Computed values

r2SCAN meta-GGA run on FeNiRuAl in F-43m finished: interband ε2 (3 eV) = 20, interband ε2 (5 eV) = 7.4